DFT results

Within PBEsol, MgZnSn2P3Sb (P1) is found to have a mean electron mass of 0.06 m_e.
CaMgLaAg (P4mm) was studied in HSE06 (remark: without LO-TO splitting), where its top optical phonon equals 196 cm-1.
N (C2/c) (at 8 GPa) was studied in PBEsol+D3(BJ), where its volume equals 12.1 Å³/atom.
Within PBEsol, ScTiW4 (F-43m) is found to have a volume of 17.4 Å³/atom.